Simulation summary

transition-state theory on optB88-vdW//r2SCAN+rVV10 (no better than guessing on published processes) run on W(110) (bare) against a-Si3N4 terminated by NH2 at 4.3 per nm² and NH at 4.3 per nm², initial uptake of tetrakis(ethylmethylamido)hafnium after the inhibitor bis(dimethylamino)dimethylsilane (100 Pa; a full layer wherever it stays), at 10 Pa precursor (remark: r2SCAN+rVV10 missed its lab check on sticking probabilities; first steps on ideal surfaces, not a film's selectivity; one patch of a glass that a learned potential made; the slab has a lower form; this approach missed its lab check on selectivity; uptake on W(110) may be too high) finished: log10 of the uptake rate on W(110) over that on Si3N4 (150 °C) = -19.0, log10 of the uptake rate on W(110) over that on Si3N4 (250 °C) = -17.3, log10 of the uptake rate on W(110) over that on Si3N4 (350 °C) = -15.1
a mean-field microkinetic model on rev-vdW-DF2 (worse than guessing on published processes) run on thermal Rh ALD on Rh(111) with ethylcyclopentadienylrhodium dicarbonyl pulsed first and CH3OH second, doses: 10 Pa for 2 s then 100 Pa for 10 s, with 5 s purges (remark: this model missed its lab check; the model has no sink for the precursor's carbon, so any that stays limits growth; no growth of Rh, with solid C favoured; that may be false, as this functional puts deposition too far uphill) finished: net Rh growth per cycle (100 °C) = 0.00 atoms/nm², net Rh growth per cycle (200 °C) = 0.053 atoms/nm², net Rh growth per cycle (300 °C) = 0.15 atoms/nm², net Rh growth per cycle (400 °C) = 0.12 atoms/nm²
r2SCAN run on amorphous Ga-Zn oxide (Ga:Zn = 1:1), O atom (bonded to 1 Ga and 2 Zn; 3.81 Å from the defect) at interstitial H (charge -1; as a hydroxyl; nearest metals Ga at 2.5 Å, Ga at 2.5 Å, Zn at 2.5 Å, Zn at 2.6 Å and Zn at 2.8 Å) (remark: not checked against measurements; a learned potential made the glass; metals trap two of the electrons, and in HSE06 such forms are almost never as stable as charge +1; without the cell's charged background, about 0.2 eV higher per unit of positive charge; with the core hole its sign may differ) finished: initial-state O 1s binding-energy shift (relative to its element's mean in the defect-free film) = -0.57 eV, initial-state O 1s binding-energy shift (relative to the same atom without the defect) = -0.20 eV
optB86b-vdW on r2SCAN geometries run on dimolybdenum nitride (I41/amd, no. 141), manganese diffusion by exchange with a vacancy, substitutional on the Mo site, paired with V_Mo finished: magnetic moment of Mn (at the transition state) = 2.11 μB
r2SCAN run on amorphous In-Ga-Zn-O (In:Ga:Zn = 1:3:6), O atom (bonded to 1 In, 1 Ga and 2 Zn at 1.83 to 2.47 Å), non-defective cell, melt-quench realization 1 (remark: such values missed their lab check; a learned potential made the glass) finished: quadrupole coupling C_Q of ¹⁷O = 2.92 MHz, field-gradient asymmetry η = 0.59
transition-state theory on r2SCAN+rVV10 run on a-Al2O3 with a surface OH coverage of 7.2 per nm², reaction RuCpEt(CO)2 → Ru(C5H5)Et(CO)* + CO (RuCpEt(CO)2 = dicarbonyl(cyclopentadienyl)(ethyl)ruthenium), at a gas pressure of 10 Pa, in a 1.11 nm² simulation cell (remark: this method missed its lab check on sticking probabilities; includes a surface proton's move; one patch of a glass that a learned potential made; the slab has a lower form; with estimated vibrations) finished: log10 of the net rate per site in s⁻¹, ignoring competing reactions (150 °C) = -16.6, log10 of the net rate per site in s⁻¹, ignoring competing reactions (250 °C) = -13.8, log10 of the net rate per site in s⁻¹, ignoring competing reactions (350 °C) = -11.8, log10 of the net rate per site in s⁻¹, ignoring competing reactions (450 °C) = -10.4
r2SCAN with HSE06 band edges + a polaron self-interaction correction run on Si2ON2 (Cmc21), Cd on Si's site (remark: such peaks were too low in GaN) finished: emission peak if radiative (electron capture at charge -1) = 3.15 eV
HSE06 run on a-InGaZnO4 with interstitial O, peroxide-type site, coordination in charge state 0: O_a (Ga 1.91 Å, In 2.13 Å), O_b (In 2.19 Å, In 2.33 Å), Fermi level: CBM, reference: ½O2 (remark: a learned potential made the glass; not checked against measurements, and a related check on crystals missed; a single hole may be bound too weakly; one site in one model) finished: formation energy (charge -1) = 0.25 eV
r2SCAN-D4//ωB97X-D3(BJ) run on H atom loss from gaseous GeH(SiH3) to form Ge(SiH3) (remark: not checked against measurements) finished: bond dissociation energy at 0 K = 2.82 eV
ωB97M-V//r2SCAN+rVV10 run on model SiOCH: methylated a-SiO2, 2.8 Si-CH3 nm⁻², 1.4 OH nm⁻², reaction O-H* + SiH3Cl → O-SiH3* + HCl, 1.45 nm² of surface per supercell (remark: not checked against measurements; one patch of a glass that a learned potential made; the slab may have a lower form) finished: reaction energy (from the separated reactants to the adsorbed products) = -0.46 eV, reaction energy (from the separated reactants to the separated products) = -0.22 eV, desorption energy of the gaseous product = 0.23 eV
PBEsol run on polar orthorhombic (Pca21) HfO2 with Ce on 6.25% of the cation sites, (001)-oriented film, ε = 0% (biaxial), one Hf30Ce2O64 special quasirandom structure, monodomain, x1 along the long cell axis, x3 along P referenced to fluorite (remark: not checked against measurements) finished: piezoelectric constant e33 = -1.41 C/m², piezoelectric constant e31 = -1.50 C/m², piezoelectric constant e32 = -1.41 C/m², piezoelectric constant e15 = -0.19 C/m², piezoelectric constant e24 = 0.68 C/m²
harmonic transition-state theory on optB88-vdW//rev-vdW-DF2 run on the reaction Mo(CH2CHCH2)Cp(CO)2* → Mo(CH2CHCH2)Cp(CO)* + CO* on Mo(110) precovered with 4.6 H per nm², 1.75 nm² cell (remark: the same calculation in rev-vdW-DF2 missed its lab check on clean surfaces' barriers; a bond is so stretched that an adsorbate may be little more than its pieces; an adsorbed state may be short-lived; may be too fast, as any rise to the separated fragments isn't counted) finished: log10 of the forward rate constant in s⁻¹ (200 °C) = 8.7, log10 of the forward rate constant in s⁻¹ (300 °C) = 9.3, log10 of the forward rate constant in s⁻¹ (400 °C) = 9.8
r2SCAN+rVV10 run on clean Si(001)-2×1, strained by +3.0% in its plane, reaction As (adatom) + Si (top layer) → As (top layer) + Si (adatom) (an adatom's exchange into the top layer), 2.51 nm² cell (remark: not checked against measurements; a bare dimer is flat rather than buckled in some state; a structure isn't fully relaxed; its electronic state is in doubt; on this stretched face a flat dimer may be lower) finished: activation barrier = 1.16 eV, reverse barrier = 1.49 eV
rev-vdW-DF2 run on Ta(CH3)3Cl2_ad on N-term. ε-TaN(10-11) (remark: some starts fell apart, so it may be short-lived) finished: C-H bond length within the adsorbate = 1.15 Å, longest Ta-Cl bond length within the adsorbate = 2.66 Å
r2SCAN+rVV10 run on Ga/Ta co-substituted Pca2₁ ZrO2 (Ga on 6.25% of cation sites, Ta on 6.25% of cation sites), zero external stress, one Zr28Ga2Ta2O64 SQS supercell, one domain, index 1 for the long axis and 3 for the polar axis, pointing along P relative to fluorite finished: clamped-ion piezoelectric constant e33 = 0.63 C/m², internal-strain part of the piezoelectric constant e33 = -2.51 C/m², clamped-ion elastic constant C33 = 434 GPa
r2SCAN+rVV10 run on H-passivated Ge(100)-2×1 with each dimer atom bonded to one H, reaction Ge-H* + SnCl4 → Ge-SnCl3* + HCl, 1.28 nm² of surface per supercell finished: length of the new Sn-Ge bond in the product = 2.62 Å
HISS run on O vacancy occupied by a single H atom in amorphous In-Ga-Zn-O (In:Ga:Zn = 3:1:1), site-averaged (remark: a learned potential made the glass; not checked against measurements; in r2SCAN it would probably ionise first at some sites) finished: lowest single-hop barrier (charge +1, from H on metal to a hydroxyl) = 1.39 eV, lowest single-hop barrier (charge +1, H moves among the metals) = 1.47 eV
ωB97M-V//ωB97X-D3(BJ) run on gas-phase dissociation GeMe2(OMe)2 → GeMe2(OMe) + OCH3 (remark: not checked against measurements) finished: bond dissociation energy at 0 K = 4.00 eV
PBE0-D3(BJ)//ωB97X-D3(BJ) run on the gas-phase dissociation WO2H2 → W(O)H2 + O (remark: not checked against measurements) finished: bond dissociation energy at 0 K = 7.29 eV
HSE06 run on wurtzite GaN (P63mc), Cu on Ga's site, charge +1, spin 3/2, about C3v symmetry, nucleus: Ga with 4 N at 1.93 to 1.98 Å, 3.2 Å from the atom with the most spin, mean of 3 alike finished: quadrupole coupling eQVzz/h of ⁶⁹Ga = 13.1 MHz, field-gradient asymmetry η = 0.00, net spin on the atom (in its Voronoi cell) = 0.001 electrons, net s spin on the atom (in its PAW sphere) = -0.003 electrons, net p spin on the atom (in its PAW sphere) = -0.001 electrons, net d spin on the atom (in its PAW sphere) = 0.007 electrons
r2SCAN+rVV10 run on polar Pca2₁ ZrO2 containing Cr on 6.25% of cation sites together with compensating O-site vacancies on 1.56% of O sites, zero pressure, single Zr30Cr2O63 SQS realization, lowest switching path found with all atoms free to move independently, 32 f.u. (remark: not checked against measurements; the saddle is unconfirmed) finished: switching barrier = 27.8 meV per formula unit
optB88-vdW//rev-vdW-DF2 run on ditantalum silicide (I4/mcm, no. 140) finished: harmonic enthalpy of formation at 298 K = -0.455 eV/atom
PBE0-D3(BJ) run on gas-phase reaction [ZnHMe]2 → 2 ZnHMe (remark: not checked against measurements) finished: dissociation enthalpy at 298 K = 40.3 kJ/mol, reaction entropy at 298 K and 1 bar = 126 J/(mol K)
HSE06 run on 4H-silicon carbide (P63mc, no. 186), Cl_C defect, C(h) site, total magnetization 1 μ_B (q = +2) and 0 μ_B (q = +1) (remark: the spin is unsure) finished: transition level above valence band (+2/+1) = 2.21 eV, transition level below conduction band (+2/+1) = 0.94 eV